{"formula": "Cs2PdH2", "sg": "Pnnm", "case": "(0 0 1)-oriented surface, 8.1 Å thick film", "xc": "LDA", "ionization potential [eV]": 3.26}